Simulation summary

Within WC, CsCl-type KBr is found to have a hole mass (harmonic mean over directions) of 1.023 m_e.

the gallium phosphide GaP (+2% uniaxial deformation along [110]) was studied in DFT (r2SCAN), where its hole mass (harmonic mean over directions) equals 0.230 m_e, its energy relative to the unstrained cell equals 3.394 meV/atom and its uniaxial stress, positive in tension equals 2.837 GPa. Experimentally, unstrained GaP (zincblende, F-43m) has a hole mass of 0.5 m_e (300 K).